First-principles data

1. CCHCHCHCHC* → CHCHCHCHC* + C* on Ir(111): rev-vdW-DF2 (remark: not checked against measurements) energy change of the surface reaction, each species adsorbed on its own 0.08 eV